Simulation summary

* cubic CoSi (space group P2<sub>1</sub>3), freestanding (100) thin film (t = 0.66 nm), 12 atomic layers, both faces Co/Si-terminated and cut 0.87 Å above the next Co/Si layer, with 5.2 Cl atoms/nm² adsorbed in an ordered layer on the top face, 300 K, current along the less conductive in-plane <100> axis: PBEsol on rescaled r²SCAN geometries (remark: not checked against measurements; a lower magnetic state may have been missed; functionals differ widely on its moments) conductance per unit width in the ballistic limit 2.81 G₀/nm, ballistic conductance per unit area 0.331 ×10¹⁵ S/m², conductance per unit cross section relative to bulk in the ballistic limit 4.37, conductivity relative to bulk at the same constant relaxation time 3.02, percentage of ballistic conductance carried by majority-spin electrons 48 %, fraction of the adsorbate-free film's ballistic conductance along the same lattice direction 0.817
* monoclinic HfO<sub>2</sub> (space group P2<sub>1</sub>/c), (Mg<sub>Hf</sub>–Zr<sub>Hf</sub>) defect complex, charge -1, spin 1/2, about C1 symmetry, nucleus: O with 3 Hf at 2.03 to 2.16 Å, 2.82 Å from the atom with the most spin: r²SCAN on HSE06 geometries (remark: this charge is never the stable one; in a test radical the isotropic part was over 25% off the all-electron value) ¹⁷O Fermi contact term -8.76 MHz, uniaxial hyperfine constant b of the oxygen-17 nucleus (A∥ = a + 2b) -8.41 MHz
* Ge(100)-p(2×2) (clean, buckled dimers), S atom (bonded to H and C, and to Ge of the surface) of intact adsorbed BuSH, coverage 0.78 per nm²: HSE06 ΔSCF on r²SCAN+rVV10 geometries (remark: not checked against measurements; less sure, as electrons probably drifted into a level that the hole pulls down) core-level S 2p3/2 binding-energy shift (relative to S bonded to H and C in gaseous BuSH) -0.06 eV
* cubic ZrN (space group Fm-3m), in uniaxial strain normal to (111), lateral lattice held: RPBE (remark: not checked against measurements; in r2SCAN an instability sets in before the peak) ideal strength with lateral strains fixed at zero (first peak in true stress) 75.8 GPa, critical engineering strain ε<sub>c</sub> at peak tensile stress 45 %